formula & case & functional & remark & result \\
\hline
interstitial N$_2$ in an amorphous In–Ga–Zn oxide with atomic ratio In:Ga:Zn = 2:1:3 & at a site beside a void where it rests at charge 0 as an N2 molecule, with N bonded to Zn at 2.24 Å, Zn at 2.46 Å, and N bonded to no metal, Fermi level at the conduction band minimum, against N2 gas & r2SCAN & a learned potential made the glass; not checked against measurements; without dispersion; one site in one model & formation energy (charge 0) 1.48 eV \\
gaseous TMCTS⁺ & doublet, cation of: 2,4,6,8-tetramethylcyclotetrasiloxane & ωB97X-D3(BJ) & - & zero-point energy 5.554 eV \\